Formula & Symmetry & Case & Method & Remark & Result \\
\hline
α-cristobalite SiO$_{2}$(101) surface with 4.9 single silanol groups per nm² & - & band of the Si-O stretch of OH bonded to Si (mixed with the bend of OH bonded to Si; motion of the slab's own bonds; the lower in wavenumber of 2 such; 3 modes per cell) at the reacting site after the step O-MoOCl3* + H → O-MoOCl2* + HCl (earlier: MoOCl4 binds at O-H and loses Cl as HCl), cell area 1.6 nm² & r2SCAN+rVV10 & such values missed their lab check in r2SCAN+rVV10; the product may have lower forms & lowest harmonic normal-mode frequency within the band 882 1/cm; harmonic wavenumber of the highest mode in the band 905 1/cm \\
clean Si(001)-2×1 & - & band of the antisymmetric Ge-H stretch of GeH3 bonded to Si (one mode per cell) at the reacting site after the step GeH4(g) → GeH3* + H* (at the two atoms of one dimer (bare Si and bare Sn)), 2.4 nm² cell & r2SCAN+rVV10 & not checked against measurements; the product may have lower forms & integrated IR absorption intensity per cell, polarised along the surface normal 0.1 km/mol \\
interstitial B in the subsurface of Si-terminated NiSi$_{2}$(111) & - & 2.0 × 10¹⁴ B atoms/cm², most stable position down to a depth of 2.58 Å & rev-vdW-DF2 & this method missed its lab check on pure metals; a host atom moved far off its site; metastable, as a structure with a displaced host atom lies lower & energy change on absorbing one boron atom from BH$_{3}$ gas, leaving 3/2 H$_{2}$ in the gas phase (negative if energy is released) 1.28 eV; ΔE relative to on-surface B 0.45 eV \\
ordered In$_{0.25}$Al$_{0.75}$As & P$\bar{4}$3m & hafnium-for-indium substitution, alloy with an ordered atomic arrangement & HSE06 hybrid DFT & spin-orbit coupling matters here, and is left out; less sure for a partly filled d or f shell; this method missed its lab check & (+1/0) level relative to the valence band maximum 1.68 eV; (+1/0) level's depth below the conduction band minimum 0.47 eV \\
a-InGaZnO (In:Ga:Zn = 1:3:6) & - & Ga atom (bonded to 4 O at 1.83 to 1.89 Å) (the 2nd highest in coupling of 3 such), quenched sample no. 5, free of defects & r2SCAN with semicore states & such values missed their lab check; a learned potential made the glass & ⁷¹Ga C_Q 13.3 MHz \\
amorphous Ga-Zn oxide (Ga:Zn = 1:2) & - & hydroxyl's O at interstitial H (charge +1) & HSE06 ΔSCF on r2SCAN geometries & a learned potential made the glass; without the cell's charged background, about 0.2 eV higher per unit of positive charge; most sites include a lasting rearrangement of the glass & average O 1s chemical shift from the mean oxygen binding energy in the defect-free film (27 sites) 1.35 eV; ΔBE(O 1s) relative to the O mean in the defect-free film (min of 27 sites) 0.56 eV; highest of 27 site-resolved oxygen 1s binding-energy shifts, with the oxygen mean in the defect-free film taken as zero 2.43 eV; mean core-level binding-energy shift ΔE$_{B}$ of O 1s (7 sites bonded to 1 Ga and 1 Zn, zero at the O average of the defect-free film) 1.23 eV; mean core-level binding-energy shift ΔE$_{B}$ of O 1s (6 sites bonded to 1 Ga and 2 Zn, zero at the O average of the defect-free film) 1.59 eV; average O 1s binding energy shift of the 3 O atoms coordinated by 2 Zn, with respect to the O average in the defect-free film 0.66 eV \\
low-density a-InGaZnO$_{4}$ (ρ = 5.53 g/cm³) & - & O atom (bonded to 4 In; 3.55 Å from the defect) at interstitial H (charge +1; as a hydroxyl; nearest metals Ga at 2.3 Å, Zn at 2.3 Å, Zn at 2.7 Å, Ga at 2.8 Å and In at 3.0 Å) & LAK on r2SCAN geometries & such values missed their lab check; a learned potential made the glass; the sign means little, as η is near 1 & C_Q (e²qQ/h) of ¹⁷O 1.92 MHz \\
subsurface interstitial F under the Si-terminated tetragonal WSi2(112) surface & - & the most weakly bound atom of an adsorbed layer of 4.8 F atoms/nm² (4 per cell), with the others left on the surface, most stable site up to 2.15 Å deep & rev-vdW-DF2 & a host atom moved far off its site & lowest of the three vibrational frequencies of F (host atoms fixed) 229 1/cm; second lowest of the three F normal-mode frequencies in a rigid host 297 1/cm; wavenumber ν̃ of the highest of three localised fluorine vibrations in a static lattice 438 1/cm \\
adatom on Ni(111) & - & reaction Ni(CO)* → Ni(CO)(g) at the added Ni atom (originally bonded to 3 Ni), 1.30 nm² surface cell & r2SCAN+rVV10 & not checked against measurements & E$_{des}$ of the etch product 3.38 eV \\
glassy LaAlO$_{3}$ & - & reaction La-O + HCl → La-Cl + H-O of one molecule with one La-O bond, one representative 2.43 Å bond, the attacked lanthanum having 8 O neighbours and the leaving O having 4 La neighbours at 103°, 105° and 110° from the bond, in the reacted configuration & r2SCAN+rVV10 & a learned potential made the glass; other bonds change too; the molecule falls apart with no barrier; the attacked bond doesn't fully break & distance of the departing oxygen atom from the attacked lanthanum atom 2.59 Å; distance of the molecule's chlorine atom from the attacked lanthanum atom 2.84 Å; Cl(molecule)–H(transferred) distance 2.63 Å; distance between the leaving-group oxygen and the transferring hydrogen 1.01 Å \\
unsupported 6-cation-layer HfO$_{2}$ (001) slab cleaved from the tetragonal P42/nmc phase & - & indexed with a = 3.6 Å, b = 3.6 Å, c = 5.2 Å, coverage of 1 HCl per 25 Å² on each surface & one-shot HSE06 on r2SCAN+rVV10 orbitals and geometries & not checked against measurements; the film left that phase as it relaxed, and what it became depends on the search; the bare film is only metastable & average adsorption energy E$_{ads}$ per HCl molecule, referenced to the clean slab (negative if favourable) -2.030 eV \\
freestanding (001)-oriented film of θ-phase Al$_{2}$O$_{3}$ (C2/m, 6 cation layers thick) & - & indices based on a 11.8 × 2.9 × 5.6 Å unit cell, 2×1 supercell, coverage of 2 HF per 34 Å² on each side & PBEsol on r2SCAN+rVV10 geometries & not checked against measurements & average adsorption energy E$_{ads}$ per HF molecule, referenced to the clean slab (negative if favourable) -2.800 eV \\
BN & F$\bar{4}$3m & lattice N atom given an initial recoil energy, primary knock-on atom with 4 bonds to B, directed along [-0.2 -1 -0.57], 29° from head-on with a bonded neighbor, aimed 0.8 Å wide of the B atom 1.4 Å ahead, 184-atom system at 0 K & r2SCAN molecular dynamics & - & peak displacement of the struck atom (11.9 eV recoil) 0.77 Å; peak displacement of the struck atom (17.2 eV recoil) 0.98 Å; peak displacement of the struck atom (24.8 eV recoil) 1.34 Å; peak displacement of the struck atom (29.7 eV recoil) 2.36 Å; peak displacement of the struck atom (32.6 eV recoil) 2.45 Å; peak displacement of the struck atom (35.7 eV recoil) 2.51 Å \\
gaseous CuI2 & - & name: copper diiodide & binary-encounter-Bethe (BEB) theory on G0W0 levels//ωB97X-D3(BJ) & not checked against measurements & total ionisation cross section σ$_{ion}$ for 10 eV electrons 0.126 Å²; total ionisation cross section σ$_{ion}$ for 12 eV electrons 1.51 Å²; total ionisation cross section σ$_{ion}$ for 15 eV electrons 4.02 Å²; total ionisation cross section σ$_{ion}$ for 20 eV electrons 7.18 Å²; total ionisation cross section σ$_{ion}$ for 30 eV electrons 11.0 Å²; total ionisation cross section σ$_{ion}$ for 50 eV electrons 13.4 Å² \\
quartz-type GeO$_{2}$ & - & fluorine-yttrium pair ($\mathrm{F_{O}}$–$\mathrm{Y_{Ge}}$), charge +1, spin 1/2, about C1 symmetry, nucleus: F with 1 Ge at 1.82 Å and 1 Y at 2.19 Å, part of the defect, 2.94 Å from the atom with the most spin & DD-PBE0 on HSE06 geometries & - & a$_{iso}$(¹⁹F) -4.65 MHz; ¹⁹F axial hyperfine parameter (A∥ − a$_{iso}$)/2 2.20 MHz; spin density integrated over the atom's Voronoi cell -0.001 electrons \\
diffusion of the interstitial O along the (131) twin boundary in C54 TiSi2 & - & with a the shortest axis and c the longest & r2SCAN meta-GGA & not checked against measurements & defect segregation energy with respect to bulk TiSi$_{2}$ (negative = bound) -1.13 eV \\